DFT results

## rhombohedral Pb3CaTe4 [R-3m, #166], temperature: 300
r2SCAN+rVV10 results
r2SCAN-BTE phonon thermal conductivity at 300 K, maximised over all directions: 1.05 W m-1 K-1
isotopically pure average lattice thermal conductivity at 300 K (r2SCAN, BTE): 1.04 W m-1 K-1
four-phonon scattering fraction for heat-carrying modes at 300 K from the Boltzmann transport equation with r2SCAN: 14.5 %
phonon mean free path at which the normalized cumulative κL reaches 0.5 (BTE with r2SCAN, T = 300 K): 13.0 nm
r2SCAN phonon thermal conductivity in the a direction at 300 K from Boltzmann transport theory: 1.03 W m-1 K-1
b-axis κl at T = 300 K obtained by solving the BTE with the r²SCAN functional: 1.03 W m-1 K-1

## Ga2SiO5 [Pnnm]
HSE06 results
calculated Eg^dir: 5.40 eV

## tetragonal Sn2InBr5 [I4/mcm, #140]
r2SCAN+rVV10 results
net magnetic moment μ: 0.00 Bohr magnetons per atom

## triclinic In4Y4O11 [P1, #1]
r2SCAN+rVV10 results
net magnetic moment μ: 0.00 Bohr magnetons per atom

## rhombohedral YGd3O6 [R-3, #148]
HSE06, on the structure from r2SCAN, of the electrons alone, at long wavelengths results
birefringence Δn calculated with HSE06: 0.015
n (HSE06): 1.920

## monoclinic Cu2B2SeS3 [C2, #5]
an optimally tuned hybrid (PBE-based, with a spin-orbit correction) results
calculated direct–fundamental bandgap difference (optimally tuned hybrid functional): 0.00 eV

## DySCl [P21/c]
r2SCAN+rVV10 results
bulk modulus B0: 59 GPa

## monoclinic Sr3Ge2P4 [P2_1/c, #14]
HSE06 with spin-orbit coupling where it matters, over all directions results
conduction-band effective mass: 0.70 m0

## V3Mn4Al [Im-3m]
r2SCAN+rVV10 results
formation energy per atom: -0.31 eV per atom

## orthorhombic SiSe (silicon monoselenide) [Pnma, #62]
HSE06 results
calculated band-gap energy: 0.43 eV

## Mg3V2O8 [R-3m], (11-20) surface
r2SCAN results
surface energy per unit area: 1.24 J/m^2

## hexagonal IrNiZr(10-10) surface [P6_3/mmc, #194], ISPIN = 1
r2SCAN results
surface energy per unit area: 2.09 J/m^2

## MgS2O7 [P-1]
r2SCAN, from the elastic constants results
vL (polycrystal): 5.17 km s⁻¹
polycrystalline transverse sound velocity: 2.94 km s⁻¹
elastic Debye temperature: 403 K

## tetragonal Mg2NF [I4_1/amd, #141]
HSE06 results
lattice thermal conductivity along the most conductive direction at 300 K from the Boltzmann transport equation with HSE06: 16.67 W m-1 K-1

## tetragonal Bi3Y4Te [I4/mmm, #139]
Meep, on r2SCAN results
WGP extinction ratio at 365 nm: 28.2 dB
wire-grid transmittance T at λ = 365 nm: 65 %

## monoclinic SnZnAg2Te3Se [Cm, #8]
r2SCAN+rVV10 results
density: 5.94 g/cm^3
formation energy with respect to competing phases: 74 meV atom⁻¹
E_coh per atom: 2.97 eV per atom
D(EF): 0.01 per eV per atom

## K3NaRu2O8 [C2/c]
r2SCAN results
TDDFT absorption depth at 30.4 nm: 21.0 nm
TDDFT absorption depth at 58.4 nm: 12.0 nm
reflectance at a wavelength of 30.4 nm from time-dependent density functional theory: 0.87 %
reflectance at a wavelength of 58.4 nm from time-dependent density functional theory: 3.54 %

## hexagonal Sn3BaO4 [P-62c, #190]
HISS results
calculated HISS band gap: 2.88 eV
calculated Eg^dir − Eg (HISS): 0.00 eV

## monoclinic RuAg2F6 [C2/m, #12]
HSE06 results
calculated band-gap energy: 2.40 eV

## GaNaGe2O6 pyroxene(110) surface
r2SCAN results
surface energy per unit area: 0.73 J/m^2

## monoclinic Ga2Ca3O6 [P2_1, #4], gap: HSE06, wavelength: 205, thickness: 500
r2SCAN with independent particles and HSE06's gap, at long wavelengths results
zero-frequency IPA refractive index n(0): 1.72
static birefringence Δn (IPA): 0.040

## Hf3ZnN [Cmcm], (130) surface
r2SCAN+rVV10 results
E_vac − EF: 3.99 eV

## tetragonal AlCd2CuS4 [I-4, #82]
r2SCAN+rVV10 results
formation energy per atom: -0.88 eV per atom

## rhombohedral Rb2CdC2O6 [R-3m, #166]
r2SCAN results
modulus of rigidity: 14 GPa
Young's modulus: 38 GPa